First-principles data

At the r²SCAN on HSE06 geometries level, substitutional Ir on the Ga site in wurtzite GaN (charge 0, spin 1, about Cs symmetry, nucleus: Ga with 4 N at 1.94 to 1.97 Å, 3.26 Å from the atom with the most spin) (remark: the isotropic part lacks core polarization; in a test radical the isotropic part was over 25% off the all-electron value) shows an isotropic ⁶⁹Ga hyperfine coupling a of 22.7 MHz and an axial ⁶⁹Ga hyperfine coupling b (A∥ = a + 2b) of 1.21 MHz.